Computed values

GeSi3C3Sn [No. 156], under uniaxial strain of -2% in the [0001] direction | M06-SX | computed VBM–CBM gap 0.00 eV
ordered Tl2Se2.5Te0.5 [No. 87], at a pressure of 1.5 GPa | r²SCAN | computed VBM–CBM gap 0.00 eV
BaCaMnO4 [No. 107], under uniaxial strain of +0.5% in the [001] direction | r2SCANh | computed VBM–CBM gap 1.83 eV
C13H11Br2N2Sb [No. 8], at a pressure of 8 GPa | DD-RSH-CAM | computed VBM–CBM gap 3.37 eV
xenotime-type LuAsO4 | HSE | computed VBM–CBM gap 5.91 eV
KAlSiO4 [No. 82], -1% (001) biaxial strain | HSE | computed VBM–CBM gap 6.46 eV
Cs2Na2HfS4 [No. 21] | PBE0 | computed VBM–CBM gap 4.65 eV
AuCdAlTe3 [Cm] | MVS | computed VBM–CBM gap 1.31 eV